Within r2SCAN+rVV10, interstitial C in alpha-As2Te3 in C2/m (remark: the spin is unsure; a lower state may be missing; this charge state isn't settled) is found to have a local moment on the C atom (charge +1, in its PAW sphere) of 0.21 μB.